Crystal  Symmetry  System  Theory  Remark  Result
AlB4N3P2  Fmm2  -  LDA  -  hole conductivity effective mass (directional harmonic mean) 0.722 m₀
Ge3 Si10 Sn1  R3m  +1% biaxial strain in the (0001) plane  r2SCAN  -  atomic volume 21.9 Å^3/atom
As3 Ga7 N3 Sb1  Imm2  +2% uniaxial strain along [100]  r2SCAN  -  computed VBM–CBM gap 0.00 eV
Cl4 Co1 Cu2  I-42m  -  LDA  -  magnetization M 0.43 μ_B/atom
Mo1 Re1 S4  P-6m2  -  LAK  doubtful: it includes the strain energy of another functional's geometry  ΔE_f -0.64 eV per atom
Sc1 Se2  C2/m  -  HSE03  -  computed E_g (direct) 1.524 eV
Bi1 P2 Y3  P-3m1  -  SevenNet-0 (machine-learned potential)  -  atomic volume 25.2 Å^3/atom
Ag1 Co8 Ni1 Pt2  P2/m  +2% uniaxial strain along [010]  HSE06  -  mean density of states in a window of roughly ±0.4 eV centred on E_F 0.248 states/eV per atom; spin polarization near E_F -32.09 %; max. atomic spin moment m_s 2.224 μB
Cu1 Ir6 Ti5  Immm  on the lattice of Ti5Co6Cu  r2SCAN  -  mean density of states in a window of roughly ±0.4 eV centred on E_F 0.605 states/eV per atom
Mo3 W5  P4/mmm  -  r2SCAN  doubtful  mean density of states in a window of roughly ±0.2 eV centred on E_F 0.408 states/eV per atom
Br6 Cs2 Pd1 Zn1  I4/mmm  -  PBEsol  -  computed E_g (direct) 1.012 eV
Cd1 Pb3 Sn1 Te5  R-3m  R3m order with 14% unlike pairs  r2SCAN  -  ΔE_f -0.44 eV per atom